Computed values

MgAg2SiS4 (space group #121) / r2SCAN / κL along a at 300 K (BTE, r2SCAN) 1.38 W/(m K) / κ_lat,b (300 K, BTE, r2SCAN) 1.38 W/(m K) / lattice thermal conductivity κL in the c direction at 300 K from the phonon BTE with the r2SCAN functional 0.77 W/(m K) / Λ at κ_cum/κL = 0.5 (r2SCAN phonon BTE, 300 K) 4.1 nm / average LTC at 300 K excluding isotope scattering, from r2SCAN Boltzmann transport calculations 1.19 W/(m K) / 4ph scattering rate Γ_4ph normalised by the total rate for heat-carrying modes at 300 K (BTE with r2SCAN force constants) 26.5 %